## (H$_2$)_i in low-density a-InGaZnO$_4$ (ρ = 5.53 g cm⁻³), averaged over sites neighbouring voids
HSE06 (relaxed in HSE06) + transition-state theory with r2SCAN prefactors results
remark: a learned potential made the glass; not checked against measurements
common logarithm of the H$_2$ → M–H + hydroxyl hop rate per second over the lowest barrier, q = 0, 100 °C: 2.9
common logarithm of the H$_2$ → M–H + hydroxyl hop rate per second over the lowest barrier, q = 0, 250 °C: 5.3
common logarithm of the H$_2$ → M–H + hydroxyl hop rate per second over the lowest barrier, q = 0, 400 °C: 6.6